Crystal & Symmetry & Case & Theory & Substitutional energy [eV] \\
\hline
SrHfO3 & R-3c & Sb substituting for Hf, 1 in 6 & HSE06 hybrid DFT & 8.25 \\
TiAl3-type Pd3In & I4/mmm & W substituting for In, 1 in 8 & r²SCAN+SOC & 2.13 \\